Relaxed structures from a DFT study of these cases:
- a 2-atom W cluster on bare NiAl(110)
- a single W adatom on bare NiAl(110)
- a 3-atom W cluster on bare NiAl(110)
- a 4-atom W cluster on bare NiAl(110)
- a 5-atom W cluster on bare NiAl(110)
- a 6-atom W cluster on bare NiAl(110)

They can include metastable forms and reference structures, such as a clean host or a free molecule. Learned potentials proposed many of the starting structures, and made any amorphous part.

A slab (Al32Ni32W5, net moment 2.9 μB), relaxed in r2SCAN+rVV10 with the first 32 atoms held:
69
Lattice="11.4299 0 0 -5.7149 8.0822 0 0 0 24.6" pbc="T T F"
Al 1.429 0 2
Al 4.286 0 2
Al 7.144 0 2
Al 10.001 0 2
Ni 0 2.021 2
Ni 2.858 2.021 2
Ni 5.715 2.021 2
Ni 8.572 2.021 2
Al -1.429 4.041 2
Al 1.429 4.041 2
Al 4.286 4.041 2
Al 7.144 4.041 2
Ni -2.858 6.062 2
Ni 0 6.062 2
Ni 2.858 6.062 2
Ni 5.715 6.062 2
Ni 0 0 4.021
Ni 2.858 0 4.021
Ni 5.715 0 4.021
Ni 8.572 0 4.021
Al -1.429 2.021 4.021
Al 1.429 2.021 4.021
Al 4.286 2.021 4.021
Al 7.144 2.021 4.021
Ni -2.858 4.041 4.021
Ni 0 4.041 4.021
Ni 2.858 4.041 4.021
Ni 5.715 4.041 4.021
Al -4.286 6.062 4.021
Al -1.429 6.062 4.021
Al 1.429 6.062 4.021
Al 4.286 6.062 4.021
Ni 0.039 2.007 6.04
Ni 2.847 2.007 6.048
Ni 5.673 2.035 6.04
Al -1.381 4.042 6.012
Al 1.44 4.049 6.017
Al 4.252 4.05 6.035
Al 7.109 4.034 6.044
Ni -2.826 6.044 5.974
Ni 0.047 6.088 6.018
Ni 2.849 6.096 6.044
Ni 5.647 6.078 6.018
Al 4.272 0.009 6.056
Al 7.159 0.044 6.073
Al 9.989 0.032 6.086
Ni 8.575 2.057 6.06
Al -4.276 8.08 6.053
Al 7.164 5.998 7.864
Ni 5.703 0.052 7.973
Ni -2.71 4.036 8.001
Ni 0.078 4.07 8.03
Ni 2.795 4.073 7.959
Al -1.32 6.094 8.03
Ni 0.045 0.002 8.085
Ni 8.54 0.163 8.111
Al -1.286 2.028 8.117
Al 7.018 2.106 8.102
Ni 5.52 4.146 8.097
Ni -2.848 8.039 8.114
Al 1.459 2.023 8.187
Al 4.236 2.043 8.169
Al 1.43 6.14 8.176
Al 4.164 6.137 8.175
W 7.11 4.158 10.018
W 6.023 6.601 10.05
W -1.451 4.101 10.13
W -2.924 6.207 10.114
W 8.585 2.206 10.204

A slab (Al32Ni32W5, net moment 2.6 μB), relaxed in r2SCAN+rVV10 with the first 32 atoms held:
69
Lattice="11.4299 0 0 -5.7149 8.0822 0 0 0 24.6" pbc="T T F"
Al 1.429 0 2
Al 4.286 0 2
Al 7.144 0 2
Al 10.001 0 2
Ni 0 2.021 2
Ni 2.858 2.021 2
Ni 5.715 2.021 2
Ni 8.572 2.021 2
Al -1.429 4.041 2
Al 1.429 4.041 2
Al 4.286 4.041 2
Al 7.144 4.041 2
Ni -2.858 6.062 2
Ni 0 6.062 2
Ni 2.858 6.062 2
Ni 5.715 6.062 2
Ni 0 0 4.021
Ni 2.858 0 4.021
Ni 5.715 0 4.021
Ni 8.572 0 4.021
Al -1.429 2.021 4.021
Al 1.429 2.021 4.021
Al 4.286 2.021 4.021
Al 7.144 2.021 4.021
Ni -2.858 4.041 4.021
Ni 0 4.041 4.021
Ni 2.858 4.041 4.021
Ni 5.715 4.041 4.021
Al -4.286 6.062 4.021
Al -1.429 6.062 4.021
Al 1.429 6.062 4.021
Al 4.286 6.062 4.021
Al 9.968 0.045 6.035
Ni 2.852 2.002 6.035
Ni 5.691 2.009 6.028
Al 1.479 4.047 5.979
Al 4.242 4.043 5.965
Al 7.127 4.037 6.01
Ni -2.831 6.035 5.997
Ni 0.056 6.073 6.03
Ni 5.625 6.095 5.993
Al 1.449 0.011 6.051
Al 7.172 0.03 6.054
Ni 0.014 2.034 6.058
Ni 8.577 2.071 6.074
Al -1.405 4.044 6.092
Ni 2.886 6.093 6.074
Al -1.451 8.072 6.088
Al 7.073 6.063 7.844
Ni 2.887 4.033 7.934
Ni 5.563 3.953 7.859
Ni 5.774 0.013 7.956
Ni -0.049 0.1 7.954
Ni 8.598 0.059 8.031
Ni 0.245 4.037 7.957
Al -1.312 6.083 8.03
Al 4.249 1.947 8.149
Ni 8.464 4.12 8.072
Al 1.471 1.997 8.213
Al 7.107 2.034 8.177
Al -1.422 2.098 8.221
Al 1.505 6.095 8.161
Ni -2.929 7.984 8.242
Al 4.328 6.069 8.329
W -1.052 4.196 10.011
W 6.442 4.679 9.995
W -2.872 5.882 10.105
W 6.292 7.171 10.052
W 8.429 3.017 10.364

A slab (Al32Ni32W5), relaxed in r2SCAN+rVV10 with the first 32 atoms held:
69
Lattice="11.4299 0 0 -5.7149 8.0822 0 0 0 24.6" pbc="T T F"
Al 1.429 0 2
Al 4.286 0 2
Al 7.144 0 2
Al 10.001 0 2
Ni 0 2.021 2
Ni 2.858 2.021 2
Ni 5.715 2.021 2
Ni 8.572 2.021 2
Al -1.429 4.041 2
Al 1.429 4.041 2
Al 4.286 4.041 2
Al 7.144 4.041 2
Ni -2.858 6.062 2
Ni 0 6.062 2
Ni 2.858 6.062 2
Ni 5.715 6.062 2
Ni 0 0 4.021
Ni 2.858 0 4.021
Ni 5.715 0 4.021
Ni 8.572 0 4.021
Al -1.429 2.021 4.021
Al 1.429 2.021 4.021
Al 4.286 2.021 4.021
Al 7.144 2.021 4.021
Ni -2.858 4.041 4.021
Ni 0 4.041 4.021
Ni 2.858 4.041 4.021
Ni 5.715 4.041 4.021
Al -4.286 6.062 4.021
Al -1.429 6.062 4.021
Al 1.429 6.062 4.021
Al 4.286 6.062 4.021
Al 9.999 0.002 6.026
Ni -0.02 2.033 6.028
Ni 2.845 2.016 5.984
Ni 5.735 2.022 5.975
Ni 8.588 2.034 6.026
Al 1.405 4.052 6.031
Al 4.284 4.062 6.014
Al 7.164 4.058 6.033
Al -4.292 8.079 6.034
Al -1.424 8.077 6.041
Al 1.431 8.077 6.035
Al -1.431 4.06 6.105
Ni -2.848 6.083 6.052
Ni -0.007 6.079 6.054
Ni 2.85 6.064 6.052
Ni 5.716 6.064 6.054
Ni 8.607 0.002 7.948
Ni 11.386 0.007 7.948
Al 4.324 2.05 7.904
Ni 2.854 0.01 8.025
Al 1.393 1.967 8.027
Al 7.179 1.971 8.019
Ni 2.794 4.198 7.987
Ni 5.758 4.192 7.986
Ni 0.021 8.076 8.042
Ni 0.069 4.045 8.088
Ni 8.498 4.048 8.08
Al -1.433 2.042 8.166
Al -1.43 6.044 8.184
Al -4.26 6.132 8.18
Al 1.4 6.127 8.198
Al 4.284 6.119 8.214
W 4.25 3.708 10.036
W 3.054 1.411 10.129
W 6.71 3.446 10.134
W 1.796 3.512 10.114
W 5.663 1.335 10.198

A slab (Al32Ni32W5), relaxed in r2SCAN+rVV10 with the first 32 atoms held:
69
Lattice="11.4299 0 0 -5.7149 8.0822 0 0 0 24.6" pbc="T T F"
Al 1.429 0 2
Al 4.286 0 2
Al 7.144 0 2
Al 10.001 0 2
Ni 0 2.021 2
Ni 2.858 2.021 2
Ni 5.715 2.021 2
Ni 8.572 2.021 2
Al -1.429 4.041 2
Al 1.429 4.041 2
Al 4.286 4.041 2
Al 7.144 4.041 2
Ni -2.858 6.062 2
Ni 0 6.062 2
Ni 2.858 6.062 2
Ni 5.715 6.062 2
Ni 0 0 4.021
Ni 2.858 0 4.021
Ni 5.715 0 4.021
Ni 8.572 0 4.021
Al -1.429 2.021 4.021
Al 1.429 2.021 4.021
Al 4.286 2.021 4.021
Al 7.144 2.021 4.021
Ni -2.858 4.041 4.021
Ni 0 4.041 4.021
Ni 2.858 4.041 4.021
Ni 5.715 4.041 4.021
Al -4.286 6.062 4.021
Al -1.429 6.062 4.021
Al 1.429 6.062 4.021
Al 4.286 6.062 4.021
Ni 0 2.002 6.026
Ni 2.809 2.025 6.013
Ni 5.715 2.045 6.038
Ni 8.62 2.025 6.013
Al -1.39 4.041 5.996
Al 1.39 4.041 5.995
Ni 5.715 6.038 6.038
Ni -2.809 6.058 6.013
Ni 0 6.081 6.026
Ni 2.809 6.058 6.013
Al 4.297 0.021 6.057
Al 7.133 0.021 6.057
Al 4.272 4.041 6.056
Al 7.158 4.041 6.056
Al -4.297 8.062 6.056
Al 4.297 8.062 6.056
Ni 0 4.041 7.949
Ni 2.858 0 7.959
Ni 8.572 0 7.959
Al 4.159 2.03 8.037
Al 7.271 2.03 8.037
Ni -2.681 4.041 7.973
Ni 2.68 4.041 7.973
Al -4.158 6.053 8.037
Al 4.158 6.053 8.037
Ni 5.715 0.105 8.079
Ni 5.715 7.978 8.079
Al -1.38 1.978 8.169
Al 1.38 1.978 8.169
Ni 5.715 4.042 8.176
Al -1.38 6.105 8.169
Al 1.38 6.105 8.169
W 3.987 4.042 10.033
W 7.443 4.042 10.033
W 5.715 2.155 10.138
W 5.715 5.93 10.137
W 5.715 4.043 11.761

A slab (Al32Ni32W5), relaxed in r2SCAN+rVV10 with the first 32 atoms held:
69
Lattice="11.4299 0 0 -5.7149 8.0822 0 0 0 24.6" pbc="T T F"
Al 1.429 0 2
Al 4.286 0 2
Al 7.144 0 2
Al 10.001 0 2
Ni 0 2.021 2
Ni 2.858 2.021 2
Ni 5.715 2.021 2
Ni 8.572 2.021 2
Al -1.429 4.041 2
Al 1.429 4.041 2
Al 4.286 4.041 2
Al 7.144 4.041 2
Ni -2.858 6.062 2
Ni 0 6.062 2
Ni 2.858 6.062 2
Ni 5.715 6.062 2
Ni 0 0 4.021
Ni 2.858 0 4.021
Ni 5.715 0 4.021
Ni 8.572 0 4.021
Al -1.429 2.021 4.021
Al 1.429 2.021 4.021
Al 4.286 2.021 4.021
Al 7.144 2.021 4.021
Ni -2.858 4.041 4.021
Ni 0 4.041 4.021
Ni 2.858 4.041 4.021
Ni 5.715 4.041 4.021
Al -4.286 6.062 4.021
Al -1.429 6.062 4.021
Al 1.429 6.062 4.021
Al 4.286 6.062 4.021
Al 1.444 0.015 6.045
Al 4.325 0.02 6.028
Al 9.963 0.009 6.046
Ni -0.005 2.013 5.993
Ni 2.905 2.045 5.983
Ni 5.734 2.05 6.045
Ni 8.494 2.006 6.036
Al -1.453 4.062 6.02
Al 1.424 4.076 6.047
Al 4.316 4.058 6.023
Al 7.147 4.085 6.031
Ni -0.007 6.041 5.996
Ni 2.877 6.069 6.03
Ni 5.739 6.094 6.045
Al 1.393 8.055 6.028
Ni -2.847 6.108 6.078
Ni 2.86 4.037 7.949
Ni 5.746 0.069 7.992
Ni -0.078 0.194 7.974
Al 1.551 2.025 7.978
Al 9.871 2.155 7.973
Ni -0.026 3.938 7.993
Ni 5.762 4.093 7.962
Ni -2.901 4.201 7.964
Ni -2.744 8.061 7.998
Al 4.306 2.058 8.138
Al 4.294 5.934 8.101
Ni 1.362 6.035 8.069
Al 7.105 2.154 8.233
Al -1.249 6.081 8.161
Al -4.35 6.166 8.285
W 2.756 7.994 8.359
Al 1.393 4.465 9.868
W 1.541 0.289 10.058
W 0.002 2.123 10.073
W 5.008 7.461 10.223
W 9.097 1.194 10.331

A slab (Al32Ni32W5, net moment 0.3 μB), relaxed in RPBE with the first 32 atoms held:
69
Lattice="11.4299 0 0 -5.7149 8.0822 0 0 0 24.6" pbc="T T F"
Al 1.429 0 2
Al 4.286 0 2
Al 7.144 0 2
Al 10.001 0 2
Ni 0 2.021 2
Ni 2.858 2.021 2
Ni 5.715 2.021 2
Ni 8.572 2.021 2
Al -1.429 4.041 2
Al 1.429 4.041 2
Al 4.286 4.041 2
Al 7.144 4.041 2
Ni -2.858 6.062 2
Ni 0 6.062 2
Ni 2.858 6.062 2
Ni 5.715 6.062 2
Ni 0 0 4.021
Ni 2.858 0 4.021
Ni 5.715 0 4.021
Ni 8.572 0 4.021
Al -1.429 2.021 4.021
Al 1.429 2.021 4.021
Al 4.286 2.021 4.021
Al 7.144 2.021 4.021
Ni -2.858 4.041 4.021
Ni 0 4.041 4.021
Ni 2.858 4.041 4.021
Ni 5.715 4.041 4.021
Al -4.286 6.062 4.021
Al -1.429 6.062 4.021
Al 1.429 6.062 4.021
Al 4.286 6.062 4.021
Al 4.292 0.005 6.12
Ni -0.019 2.031 6.095
Ni 2.843 2.025 6.056
Ni 5.733 2.032 6.052
Ni 8.589 2.034 6.093
Al 1.398 4.057 6.11
Al 4.283 4.066 6.086
Al 7.172 4.062 6.111
Ni -2.842 6.086 6.114
Ni -0.012 6.083 6.118
Ni 2.845 6.065 6.132
Ni 5.72 6.063 6.132
Al -4.29 8.081 6.109
Al 1.428 8.081 6.113
Al 4.284 8.079 6.101
Al -1.429 4.061 6.181
Al 4.316 2.061 8.047
Ni 8.607 0.002 8.095
Ni 11.389 0.007 8.093
Ni 2.782 4.188 8.127
Ni 5.769 4.18 8.123
Ni 2.852 0.012 8.177
Ni 5.73 0.009 8.21
Al 1.393 1.977 8.173
Al 7.182 1.981 8.161
Ni 8.533 4.052 8.249
Al -1.431 2.037 8.323
Ni 0.038 4.051 8.259
Al -4.254 6.132 8.333
Al -1.431 6.06 8.334
Al 1.393 6.132 8.356
Al 4.285 6.114 8.384
W 4.256 3.739 10.224
W 3.052 1.432 10.319
W 1.773 3.528 10.313
W 6.752 3.477 10.321
W 5.69 1.361 10.406

A slab (Al32Ni32W5), relaxed in RPBE with the first 32 atoms held:
69
Lattice="11.4299 0 0 -5.7149 8.0822 0 0 0 24.6" pbc="T T F"
Al 1.429 0 2
Al 4.286 0 2
Al 7.144 0 2
Al 10.001 0 2
Ni 0 2.021 2
Ni 2.858 2.021 2
Ni 5.715 2.021 2
Ni 8.572 2.021 2
Al -1.429 4.041 2
Al 1.429 4.041 2
Al 4.286 4.041 2
Al 7.144 4.041 2
Ni -2.858 6.062 2
Ni 0 6.062 2
Ni 2.858 6.062 2
Ni 5.715 6.062 2
Ni 0 0 4.021
Ni 2.858 0 4.021
Ni 5.715 0 4.021
Ni 8.572 0 4.021
Al -1.429 2.021 4.021
Al 1.429 2.021 4.021
Al 4.286 2.021 4.021
Al 7.144 2.021 4.021
Ni -2.858 4.041 4.021
Ni 0 4.041 4.021
Ni 2.858 4.041 4.021
Ni 5.715 4.041 4.021
Al -4.286 6.062 4.021
Al -1.429 6.062 4.021
Al 1.429 6.062 4.021
Al 4.286 6.062 4.021
Al 4.296 0.019 6.142
Al 7.135 0.019 6.142
Ni 0 2.001 6.089
Ni 2.818 2.023 6.082
Ni 5.715 2.041 6.105
Ni 8.612 2.023 6.082
Al -1.395 4.041 6.067
Al 1.395 4.041 6.067
Al 4.276 4.041 6.136
Al 7.154 4.042 6.136
Ni 5.715 6.042 6.105
Ni -2.818 6.06 6.081
Ni 0 6.082 6.089
Ni 2.818 6.06 6.081
Al -4.295 8.063 6.142
Al 4.295 8.063 6.142
Ni 2.857 0 8.12
Ni 8.572 0 8.12
Ni -2.675 4.041 8.113
Ni 0 4.041 8.091
Ni 2.675 4.041 8.113
Al 4.168 2.041 8.184
Al 7.263 2.041 8.184
Al -4.167 6.042 8.184
Al 4.167 6.042 8.184
Ni 5.715 0.098 8.251
Al -1.379 1.977 8.325
Al 1.379 1.977 8.325
Al -1.379 6.106 8.325
Al 1.379 6.106 8.325
Ni 5.715 7.985 8.251
Ni 5.715 4.041 8.361
W 3.948 4.043 10.247
W 7.482 4.043 10.248
W 5.715 2.156 10.354
W 5.715 5.929 10.353
W 5.715 4.042 11.995

A slab (Al32Ni32W6, net moment 0.6 μB), relaxed in r2SCAN+rVV10 with the first 32 atoms held:
70
Lattice="11.4299 0 0 -5.7149 8.0822 0 0 0 24.6" pbc="T T F"
Al 1.429 0 2
Al 4.286 0 2
Al 7.144 0 2
Al 10.001 0 2
Ni 0 2.021 2
Ni 2.858 2.021 2
Ni 5.715 2.021 2
Ni 8.572 2.021 2
Al -1.429 4.041 2
Al 1.429 4.041 2
Al 4.286 4.041 2
Al 7.144 4.041 2
Ni -2.858 6.062 2
Ni 0 6.062 2
Ni 2.858 6.062 2
Ni 5.715 6.062 2
Ni 0 0 4.021
Ni 2.858 0 4.021
Ni 5.715 0 4.021
Ni 8.572 0 4.021
Al -1.429 2.021 4.021
Al 1.429 2.021 4.021
Al 4.286 2.021 4.021
Al 7.144 2.021 4.021
Ni -2.858 4.041 4.021
Ni 0 4.041 4.021
Ni 2.858 4.041 4.021
Ni 5.715 4.041 4.021
Al -4.286 6.062 4.021
Al -1.429 6.062 4.021
Al 1.429 6.062 4.021
Al 4.286 6.062 4.021
Ni -0.012 1.991 6.027
Ni 2.806 2.005 5.984
Ni 8.625 2.016 6.026
Ni 5.733 2.061 6
Al 1.381 4.04 6.003
Al 4.255 4.064 6.029
Al 7.2 4.051 6.036
Ni 5.733 6.034 6.04
Ni -2.808 6.086 6.05
Ni -0.011 6.087 6.042
Ni 2.805 6.066 6.04
Al 4.304 0.02 6.057
Al 7.131 0.023 6.05
Al -1.405 4.046 6.057
Al -4.292 8.051 6.061
Al 4.299 8.052 6.053
Al 4.217 2.108 7.908
Ni 2.881 0.019 8.044
Ni 8.585 0.001 7.955
Al 7.252 2.021 8.047
Ni 0.032 4.038 8.048
Ni 5.795 4.031 7.996
Ni 2.644 4.157 7.98
Ni 5.722 0.111 8.092
Al 1.356 1.922 8.061
Ni -2.762 4.026 8.065
Al 4.194 6.032 8.082
Al -4.148 6.053 8.116
Ni 5.691 7.944 8.072
Al -1.391 1.979 8.181
Al -1.388 6.085 8.191
Al 1.356 6.155 8.171
W 4.18 4.026 10.036
W 5.567 1.96 10.115
W 7.056 4.009 10.142
W 2.995 1.458 10.195
W 1.726 3.413 10.185
W 5.751 5.964 10.209

A slab (Al32Ni32W6), relaxed in r2SCAN+rVV10 with the first 32 atoms held:
70
Lattice="11.4299 0 0 -5.7149 8.0822 0 0 0 24.6" pbc="T T F"
Al 1.429 0 2
Al 4.286 0 2
Al 7.144 0 2
Al 10.001 0 2
Ni 0 2.021 2
Ni 2.858 2.021 2
Ni 5.715 2.021 2
Ni 8.572 2.021 2
Al -1.429 4.041 2
Al 1.429 4.041 2
Al 4.286 4.041 2
Al 7.144 4.041 2
Ni -2.858 6.062 2
Ni 0 6.062 2
Ni 2.858 6.062 2
Ni 5.715 6.062 2
Ni 0 0 4.021
Ni 2.858 0 4.021
Ni 5.715 0 4.021
Ni 8.572 0 4.021
Al -1.429 2.021 4.021
Al 1.429 2.021 4.021
Al 4.286 2.021 4.021
Al 7.144 2.021 4.021
Ni -2.858 4.041 4.021
Ni 0 4.041 4.021
Ni 2.858 4.041 4.021
Ni 5.715 4.041 4.021
Al -4.286 6.062 4.021
Al -1.429 6.062 4.021
Al 1.429 6.062 4.021
Al 4.286 6.062 4.021
Ni -0.027 2.02 5.965
Ni 2.916 2.021 5.967
Ni 5.7 2.021 6.05
Ni 8.553 2.021 6.03
Al -1.457 4.046 6.042
Al 1.458 4.058 5.988
Al -4.256 8.066 5.987
Al 4.259 8.076 6.041
Al 7.137 0 6.07
Al 7.138 4.042 6.071
Al 4.282 4.054 6.062
Ni -2.859 6.049 6.057
Ni -0.005 6.057 6.061
Ni 2.854 6.075 6.056
Ni 5.712 6.066 6.061
Al -1.432 8.07 6.061
Al 1.445 2.021 7.824
Ni 0.061 4.094 7.925
Ni -5.652 8.03 7.921
Ni 5.677 0.015 7.986
Al -1.334 2.019 8.013
Ni 5.678 4.026 7.987
Ni -2.913 8.062 8.05
Ni 8.571 0 8.08
Al 7.119 2.02 8.108
Ni 8.569 4.043 8.086
Ni 2.799 4.06 8.052
Al 4.22 2.021 8.178
Al 4.258 6.022 8.172
Al 7.135 6.019 8.199
Al -1.456 6.099 8.178
Al 1.423 6.107 8.194
W 10.403 0.052 10.139
W 1.335 0.796 10.109
W 1.318 3.243 10.11
W -1.047 3.961 10.136
W 8.889 2.005 10.251
W -0.458 1.996 11.653

A slab (Al32Ni32W6, net moment 0.3 μB), relaxed in RPBE with the first 32 atoms held:
70
Lattice="11.4299 0 0 -5.7149 8.0822 0 0 0 24.6" pbc="T T F"
Al 1.429 0 2
Al 4.286 0 2
Al 7.144 0 2
Al 10.001 0 2
Ni 0 2.021 2
Ni 2.858 2.021 2
Ni 5.715 2.021 2
Ni 8.572 2.021 2
Al -1.429 4.041 2
Al 1.429 4.041 2
Al 4.286 4.041 2
Al 7.144 4.041 2
Ni -2.858 6.062 2
Ni 0 6.062 2
Ni 2.858 6.062 2
Ni 5.715 6.062 2
Ni 0 0 4.021
Ni 2.858 0 4.021
Ni 5.715 0 4.021
Ni 8.572 0 4.021
Al -1.429 2.021 4.021
Al 1.429 2.021 4.021
Al 4.286 2.021 4.021
Al 7.144 2.021 4.021
Ni -2.858 4.041 4.021
Ni 0 4.041 4.021
Ni 2.858 4.041 4.021
Ni 5.715 4.041 4.021
Al -4.286 6.062 4.021
Al -1.429 6.062 4.021
Al 1.429 6.062 4.021
Al 4.286 6.062 4.021
Al 4.304 0.022 6.143
Al 7.128 0.021 6.133
Ni -0.012 1.993 6.093
Ni 2.813 2.014 6.063
Ni 8.617 2.014 6.095
Ni 5.731 2.06 6.069
Al -1.41 4.046 6.13
Al 1.382 4.043 6.079
Al 4.262 4.062 6.103
Al 7.197 4.052 6.112
Ni 5.734 6.038 6.112
Ni -2.815 6.086 6.117
Ni -0.012 6.084 6.101
Ni 2.811 6.067 6.114
Al -4.29 8.057 6.143
Al 4.298 8.053 6.134
Al 4.227 2.104 8.06
Ni 5.801 4.034 8.146
Ni 2.656 4.142 8.115
Ni 2.87 8.079 8.106
Ni 2.88 0.019 8.207
Al 1.356 1.934 8.207
Al 7.246 2.019 8.193
Ni -2.755 4.027 8.212
Ni 0.014 4.038 8.195
Al 4.207 6.03 8.23
Ni 5.692 7.959 8.234
Ni 5.72 0.099 8.271
Al -1.391 1.976 8.335
Al -4.156 6.055 8.264
Al -1.388 6.088 8.337
Al 1.355 6.147 8.322
W 4.177 4.045 10.237
W 5.568 1.958 10.321
W 7.072 4.022 10.346
W 2.967 1.467 10.394
W 1.701 3.442 10.383
W 5.759 5.999 10.42

A slab (Al32Ni32W6), relaxed in RPBE with the first 32 atoms held:
70
Lattice="11.4299 0 0 -5.7149 8.0822 0 0 0 24.6" pbc="T T F"
Al 1.429 0 2
Al 4.286 0 2
Al 7.144 0 2
Al 10.001 0 2
Ni 0 2.021 2
Ni 2.858 2.021 2
Ni 5.715 2.021 2
Ni 8.572 2.021 2
Al -1.429 4.041 2
Al 1.429 4.041 2
Al 4.286 4.041 2
Al 7.144 4.041 2
Ni -2.858 6.062 2
Ni 0 6.062 2
Ni 2.858 6.062 2
Ni 5.715 6.062 2
Ni 0 0 4.021
Ni 2.858 0 4.021
Ni 5.715 0 4.021
Ni 8.572 0 4.021
Al -1.429 2.021 4.021
Al 1.429 2.021 4.021
Al 4.286 2.021 4.021
Al 7.144 2.021 4.021
Ni -2.858 4.041 4.021
Ni 0 4.041 4.021
Ni 2.858 4.041 4.021
Ni 5.715 4.041 4.021
Al -4.286 6.062 4.021
Al -1.429 6.062 4.021
Al 1.429 6.062 4.021
Al 4.286 6.062 4.021
Ni -0.023 2.021 6.05
Ni 2.91 2.021 6.031
Ni 5.703 2.021 6.113
Ni 8.551 2.021 6.106
Al -1.455 4.044 6.118
Al 7.136 4.044 6.149
Al 1.456 4.055 6.066
Al 4.284 4.054 6.137
Ni -2.861 6.049 6.131
Ni -0.003 6.054 6.131
Ni 2.854 6.075 6.13
Ni 5.713 6.07 6.131
Al -4.258 8.07 6.065
Al -1.431 8.07 6.136
Al 1.421 8.081 6.149
Al 4.26 8.08 6.117
Al 1.451 2.021 7.971
Ni 5.674 0.016 8.135
Ni 5.674 4.026 8.135
Ni 0.057 4.095 8.066
Ni -5.658 8.03 8.065
Ni 8.562 0.003 8.237
Al -1.343 2.021 8.173
Ni 8.561 4.04 8.239
Ni 2.819 4.066 8.207
Ni -2.895 8.059 8.206
Al 4.225 2.021 8.341
Al 7.114 2.021 8.256
Al 4.264 6.033 8.315
Al -1.451 6.091 8.316
Al 7.135 6.021 8.357
Al 1.42 6.104 8.355
W 10.387 0.047 10.348
W 1.337 0.783 10.302
W 1.333 3.257 10.303
W -1.048 3.987 10.349
W 8.874 2.017 10.461
W -0.435 2.015 11.88
